DFT results

Task: estimate the r²SCAN result for Ti3Os2Ir2Si [Pn-3m].
Answer: net magnetization 0.13 Bohr magnetons per atom